{"compound": "Hf3Os3Si2As", "space_group": "P-6, hexagonal", "method": "r2SCAN", "theoretical density [g/cm3]": 14.46, "E_compound − E_competing phases [meV atom⁻¹]": 6, "E_coh per atom [eV/atom]": 7.04, "N(E_F) [per eV per atom]": 0.30}
{"compound": "SrCa2Br6", "space_group": "Pbcn", "method": "r²SCAN+rVV10", "theoretical density [g/cm3]": 3.57, "E_compound − E_competing phases [meV atom⁻¹]": 19, "E_coh per atom [eV/atom]": 4.01}
{"compound": "RbAuBr4", "space_group": "C2/c, monoclinic", "method": "r²SCAN+rVV10", "theoretical density [g/cm3]": 5.11, "E_coh per atom [eV/atom]": 2.62, "experiment": "RbAuBr4 (phase not stated): density 4.92 g/cm³ (pycnometry)"}
{"compound": "Li3Y2Ni2Sb3", "space_group": "P3m1, trigonal", "method": "r2SCAN", "theoretical density [g/cm3]": 5.67, "E_compound − E_competing phases [meV atom⁻¹]": 88, "E_coh per atom [eV/atom]": 3.79, "N(E_F) [per eV per atom]": 0.09}
{"compound": "CsAu3Se2", "space_group": "P-3m1, trigonal", "method": "r²SCAN+rVV10", "theoretical density [g/cm3]": 8.33, "E_compound − E_competing phases [meV atom⁻¹]": -1, "E_coh per atom [eV/atom]": 3.41}
{"compound": "Rb2MnCl4", "space_group": "I4/mmm, tetragonal", "method": "r²SCAN+U+rVV10", "theoretical density [g/cm3]": 3.02, "E_compound − E_competing phases [meV atom⁻¹]": -3, "experiment": "density 2.97 g/cm³ (K2NiF4 type, immersion)"}
{"compound": "Cs3Pb4O6", "space_group": "R3, rhombohedral", "method": "r2SCAN", "theoretical density [g/cm3]": 5.65, "E_compound − E_competing phases [meV atom⁻¹]": 123, "E_coh per atom [eV/atom]": 3.56, "N(E_F) [per eV per atom]": 0.14}
{"compound": "GeSiH6Br2", "space_group": "Pmc21, orthorhombic", "method": "r²SCAN+D4", "theoretical density [g/cm3]": 2.51}
{"compound": "RbKIBr", "space_group": "R3m, rhombohedral", "method": "PBE", "theoretical density [g/cm3]": 3.08, "E_compound − E_competing phases [meV atom⁻¹]": 11, "E_coh per atom [eV/atom]": 2.72}
{"compound": "KInTe2", "space_group": "I4/mcm, tetragonal", "method": "r2SCAN", "theoretical density [g/cm3]": 4.07, "E_compound − E_competing phases [meV atom⁻¹]": 351, "E_coh per atom [eV/atom]": 2.49}
{"compound": "NaCo2O4", "space_group": "P21/m, monoclinic", "method": "r²SCAN+U", "theoretical density [g/cm3]": 4.52, "E_compound − E_competing phases [meV atom⁻¹]": -14}
{"compound": "LiPdPb", "space_group": "P63/mmc, hexagonal", "method": "r2SCAN", "theoretical density [g/cm3]": 9.45, "E_compound − E_competing phases [meV atom⁻¹]": -13, "E_coh per atom [eV/atom]": 3.25, "N(E_F) [per eV per atom]": 0.33}
{"compound": "SrMg5P4", "space_group": "P-3m1", "method": "LAK", "theoretical density [g/cm3]": 2.60, "E_compound − E_competing phases [meV atom⁻¹]": 43}
{"compound": "LaRh", "space_group": "P63/mmc, hexagonal", "method": "r2SCAN", "theoretical density [g/cm3]": 6.72, "E_coh per atom [eV/atom]": 5.22}
{"compound": "Ca2AuP2", "space_group": "P4/mbm, tetragonal", "method": "r2SCAN", "theoretical density [g/cm3]": 5.45, "E_compound − E_competing phases [meV atom⁻¹]": 200, "E_coh per atom [eV/atom]": 3.79, "N(E_F) [per eV per atom]": 0.40}
{"compound": "VNiBe", "space_group": "Pnma", "method": "r2SCAN", "theoretical density [g/cm3]": 6.32, "E_compound − E_competing phases [meV atom⁻¹]": 100, "E_coh per atom [eV/atom]": 4.59, "N(E_F) [per eV per atom]": 0.44}
{"compound": "Ba2BiTe", "space_group": "P63/mmc, hexagonal", "method": "r²SCAN+rVV10", "theoretical density [g/cm3]": 5.76, "E_compound − E_competing phases [meV atom⁻¹]": 66, "E_coh per atom [eV/atom]": 3.92}
{"compound": "Rh4GeTe7", "space_group": "R3, rhombohedral", "method": "optB86b-vdW", "theoretical density [g/cm3]": 8.63, "N(E_F) [per eV per atom]": 0.57}
{"compound": "ZnO2", "space_group": "Pa-3", "method": "r2SCAN", "theoretical density [g/cm3]": 5.59, "E_compound − E_competing phases [meV atom⁻¹]": 213, "E_coh per atom [eV/atom]": 3.27, "experiment": "density 5.5 g/cm³ (298 K)"}
{"compound": "Mn(OH)2", "space_group": "P212121, orthorhombic", "method": "r²SCAN+rVV10", "theoretical density [g/cm3]": 2.69, "E_compound − E_competing phases [meV atom⁻¹]": 40, "E_coh per atom [eV/atom]": 4.15, "experiment": "Mn(OH)2 (trigonal, P-3m1): density 3258 kg/m³ (286 K)"}
{"compound": "SrTeO3", "space_group": "P213, cubic", "method": "r2SCAN", "theoretical density [g/cm3]": 4.87, "E_compound − E_competing phases [meV atom⁻¹]": 40, "E_coh per atom [eV/atom]": 4.58, "experiment": "SrTeO3 (phase not stated): density 4.82 g/cm³"}
{"compound": "zinc-blende MnSe", "space_group": "F-43m, cubic", "method": "r²SCAN+rVV10", "theoretical density [g/cm3]": 4.53, "E_compound − E_competing phases [meV atom⁻¹]": 24, "E_coh per atom [eV/atom]": 3.99, "experiment": "MnSe (Fm-3m): density 5.55 g/cm³ (288 K), cohesive energy 680 kJ/mol (heats of formation)"}
{"compound": "RbBaLuF6", "space_group": "P-6", "method": "r2SCAN", "theoretical density [g/cm3]": 6.20, "E_compound − E_competing phases [meV atom⁻¹]": 44, "E_coh per atom [eV/atom]": 5.37}
{"compound": "LuHfFe3Co", "space_group": "R3m, rhombohedral", "method": "r2SCAN", "theoretical density [g/cm3]": 10.79, "E_compound − E_competing phases [meV atom⁻¹]": 25, "E_coh per atom [eV/atom]": 5.10, "N(E_F) [per eV per atom]": 0.56}
{"compound": "SrCuSeF", "space_group": "P4/nmm, tetragonal", "method": "r²SCAN+rVV10", "theoretical density [g/cm3]": 5.80, "E_compound − E_competing phases [meV atom⁻¹]": -23, "E_coh per atom [eV/atom]": 4.70}
{"compound": "antiperovskite La3InN", "space_group": "Pm-3m, cubic", "method": "r2SCAN", "theoretical density [g/cm3]": 6.67, "E_compound − E_competing phases [meV atom⁻¹]": -80, "E_coh per atom [eV/atom]": 4.83, "N(E_F) [per eV per atom]": 0.44, "experiment": "density 6.821 g/cm³ (cubic, calculated from X-ray lattice parameter)"}
{"compound": "MgMn4O5", "space_group": "I-4m2, tetragonal", "method": "PBE", "theoretical density [g/cm3]": 4.27, "E_compound − E_competing phases [meV atom⁻¹]": 39, "E_coh per atom [eV/atom]": 4.90}
{"compound": "Na2PdBr5", "space_group": "C2/c", "method": "r²SCAN+rVV10", "theoretical density [g/cm3]": 4.21, "E_compound − E_competing phases [meV atom⁻¹]": 56, "E_coh per atom [eV/atom]": 2.79, "N(E_F) [per eV per atom]": 0.11}
{"compound": "NiSi2", "space_group": "Fm-3m", "method": "r2SCAN", "theoretical density [g/cm3]": 4.89, "E_compound − E_competing phases [meV atom⁻¹]": -30, "E_coh per atom [eV/atom]": 5.01, "N(E_F) [per eV per atom]": 0.27, "experiment": "density 4.83 g/cm³ (cubic, 298 K)"}
{"compound": "RaAc2S4", "space_group": "I-42d, tetragonal", "method": "r2SCAN", "theoretical density [g/cm3]": 6.78, "E_coh per atom [eV/atom]": 5.37}
{"compound": "CaDyV2O6", "space_group": "P-1", "method": "r²SCAN+U", "theoretical density [g/cm3]": 6.05, "E_compound − E_competing phases [meV atom⁻¹]": -11}
{"compound": "Tm2Rh3Cu", "space_group": "R-3m, rhombohedral", "method": "r2SCAN", "theoretical density [g/cm3]": 11.76, "E_compound − E_competing phases [meV atom⁻¹]": 37, "N(E_F) [per eV per atom]": 0.78}